| compound | space group | case | theory | remark | result |
|---|---|---|---|---|---|
| Ti10Hg7N6 | R3m | species: Hg, start: crystal | r2SCAN | the crystal is unstable | mean energy to give off all its Hg as a solid 0.01 eV per Hg atom |
| Ta3InC2 | P63/mmc | - | r2SCAN+rVV10 | - | mass density 13.60 g/cm^3; E_hull (compound itself excluded from the hull) 20 meV per atom; E_coh per atom 7.72 eV atom⁻¹; density of states at the Fermi level 0.10 per eV per atom |